Ca4Se3S in R3m by r2SCAN+rVV10 → bulk modulus K 38 GPa